Simulation summary

With r²SCAN, we obtain for interstitial H near the Ge(001)/HfO2 interface (3.8 Å into the amorphous HfO2 from interface 1, the upper (001) face of Ge against HfO2, bonded to 1 O at charge +1, bonded to 3 Hf at charge -1) (remark: one site in one model; one charge is only metastable; includes a wider rearrangement of the stack; its rebonding leaves an atom further out short of a bond; its depth differs with its charge; the same calculation in HSE06 missed its lab check) an energy of the +1/0 charge transition level above the valence-band maximum of germanium of 1.63 eV and an energy of the +1/-1 charge transition level above the valence-band maximum of germanium of 0.79 eV.
Calculations on interstitial O near the interface of GeO2 on Ge(001) (0.6 Å into the amorphous GeO2 from interface 1, bonded to 2 Ge at charge 0, bonded to 2 Ge at charge -2) with TASK (remark: one site in one model; one charge is only metastable; the defect moves or rebonds away from this site; the same calculation in HSE06 missed its lab check) yield an energy of the 0/-2 charge transition level above the valence-band maximum of germanium of 0.99 eV.
With r²SCAN, we obtain for a Ge vacancy near the interface of pseudomorphic Ge on Si(001) (0.7 Å into the Ge from interface 1, at a site bonded to 2 Ge + 2 Si) (remark: one site in one model; one charge is only metastable; the same calculation in HSE06 missed its lab check) an energy of the 0/-1 charge transition level above the valence-band maximum of germanium of -0.19 eV.
Calculations on a germanium monovacancy near the interface of Al2O3 with the (001) face of germanium (4-fold Ge-coordinated site in Ge, 4.7 Å away from interface 1, where the upper Ge(001) face meets Al2O3) with TASK (remark: one site in one model; one charge is only metastable; includes a wider rearrangement of the stack; not converged with the cell's size; the same calculation in HSE06 missed its lab check) yield an energy of the -3/-4 charge transition level above the valence-band maximum of germanium of 0.87 eV.